Computed values

- Ba₂C₃CaY₂ (space group P2₁/m, no. 11): r2SCAN meta-GGA magnetic moment per atom 0.00 μB/atom
- ordered ReBr₀.₅Cl₃.₅ (space group P2₁/c, no. 14): r2SCAN+rVV10 magnetic moment per atom 0.00 μB/atom
- Al2HfN3 (space group R-3m): r2SCAN meta-GGA magnetic moment per atom 0.00 μB/atom
- C₃Mn₄V₅ (space group I4/mmm, no. 139): r2SCAN meta-GGA magnetic moment per atom 0.54 μB/atom
- InMn₆Sb (space group P6̄m2, no. 187): r2SCAN meta-GGA magnetic moment per atom 0.99 μB/atom
- As₂Fe₂Lu₂N₆Nb₂SSr₃ (space group I4mm, no. 107): r2SCAN meta-GGA magnetic moment per atom 0.00 μB/atom
- NiO₄Sr₃ (space group Pnnm, no. 58): r2SCAN+U magnetic moment per atom 0.00 μB/atom
- BiNiO₆Y₂ (space group P1̄, no. 2): r2SCAN+U+rVV10 (remark: the magnetic order is undecided) magnetic moment per atom 0.19 μB/atom
- Co₂H₂Mn₃O₁₂Si (space group P2/m, no. 10): r2SCAN+rVV10 magnetic moment per atom 0.00 μB/atom
- CMn₂Ti₃ (space group R32, no. 155): r2SCAN meta-GGA magnetic moment per atom 0.00 μB/atom
- Nb₂O₄Ti (space group P1, no. 1): r2SCAN+U magnetic moment per atom 0.03 μB/atom
- Co₂Hf₂N₅Nb (space group P2/m, no. 10): r2SCAN meta-GGA magnetic moment per atom 0.00 μB/atom
- GaN₃Sc₂ (space group Imm2, no. 44): r2SCAN meta-GGA magnetic moment per atom 0.00 μB/atom
- Hf₃N₅Sc (space group P1̄, no. 2): r2SCAN+rVV10 magnetic moment per atom 0.00 μB/atom
- Al₂CaHfO₆ (space group Pmn2₁, no. 31): r2SCAN meta-GGA magnetic moment per atom 0.00 μB/atom
- Bi₃Pd₂SrY (space group P4̄m2, no. 115): r2SCAN meta-GGA magnetic moment per atom 0.00 μB/atom